Compound  Symmetry  Case  Theory  Remark  Result
NaCrSe2  P-3m1  substitutional Co on the Cr site (CoCr), 1 in 9  PBEsol+DMFT  -  largest long-lived d-shell local moment in the paramagnetic state 3.234 μB; maximum instantaneous local moment of a d shell 3.430 μB
MgZrAuAg  F-43m  Nb substituting for Zr, 1 in 8  PBEsol  -  substitution energy 1.40 eV
NbV5W4  P4/mmm  (110) facet, 8.6 Å film  MS-B86bl  -  DOS within ~0.2 eV of E_F 1.004 states/eV per atom
Rb2NaP  P63/mmc  (10-10) facet, 13.7 Å film  BLYP  -  ionization potential (IP) 1.16 eV
magnesium iodide  P3m1  isolated sheet, 4 layers  r2SCAN+D3(BJ)+SOC  -  average electron effective mass 0.41 m0
BaAgCrTe3  P21/m  -  WC  -  net spin moment 0.50 Bohr magnetons per atom
BaHgSnS4  Ama2  substitutional Nb on the Sn site (NbSn), 1 in 4  r2SCAN  -  net spin magnetisation per cell 1 μB; maximum site-projected spin moment 0.453 μB
Y5PtS4  I4/mmm  (100) surface, 5.9 Å film  r2SCAN  -  vacuum work function 2.87 eV
Sn2Si5C  I-4  -  PBE0  -  average volume per atom 19.6 Å3/atom
CaPS3  R-3  neutral Ca self-interstitial (Ca_i), 40-atom cell, from the pure elements  MACE-MPA-0+D3(BJ) (machine-learned potential)  -  defect formation energy -3.68 eV
W2Mo2Co  P1  -  PET-OMat-S (machine-learned potential)  -  average volume per atom 15.1 Å3/atom
In4BNP4  Cm  -  PET-MAD-S 1.6 (machine-learned potential)  -  heat of formation -0.16 eV/atom
AlB2-type zirconium diboride  -  substitutional Al on the Zr site (AlZr), 1 in 8  PBEsol+U  -  DOS within ~0.4 eV of E_F 0.103 states/eV per atom
Zn2SnGeW2O12  P-3  -  r2SCAN  -  computed energy band gap 2.84 eV
In2Al2NP3  P3m1  neutral N vacancy (VN), 32-atom cell, from the pure elements  rMS-RPBEl  doubtful: it includes the strain energy of another functional's geometry  defect formation energy 0.31 eV
MgZn2S2Se  Imm2  (100) surface, 9.7 Å film  PET-OMat-S (machine-learned potential)  -  surface energy γ 0.39 J m-2
LaPt2Zn4  P42/mnm  (100) facet, 11.3 Å film  r2SCAN+SOC  -  vacuum work function 4.10 eV
Na3Ba3PBi2  P-62m  (10-10) facet, 21.7 Å film  PBEsol  -  computed energy band gap 0.26 eV
Ti2IrO5  C2/m  (001) facet, 9.7 Å film  vdW-DF2  -  maximum site-projected spin moment 0.725 μB
PtZn3  -  (100) film, about 8 Å thick, with Co for the outermost Pt  HISS  -  computed energy band gap 0.00 eV
Hf2Zn3In  Fmmm  neutral Hf vacancy (next to 2 Hf, 2 In and 10 Zn), 36-atom cell, from the pure elements  N12  doubtful: it includes the strain energy of another functional's geometry  defect formation energy 2.58 eV
Ti2NbIn  Cmcm  -  PET-OMat-S (machine-learned potential)  -  shear modulus (VRH average) 48.77 GPa; polycrystalline Young's modulus (Hill) 128.2 GPa; Poisson's ratio (Voigt–Reuss–Hill average) 0.314; aggregate compressional wave velocity V_P 5.112 km s⁻¹; S-wave velocity of the polycrystalline material 2.661 km s⁻¹; Debye temperature from elastic constants 336.5 K
Zr2TaSiC4  P3m1  -  r2SCAN  -  lattice parameter a 3.406 Å; unit-cell edge length c 11.39 Å; density 6.378 g/cm^3; average nearest-neighbor distance 2.040 Å; smallest interatomic separation 1.969 Å
ordered In0.25Al0.75P0.25As0.75  Pmm2  substitutional Zn on the In site (ZnIn), 1 in 4  PBEsol  -  substitution energy 0.53 eV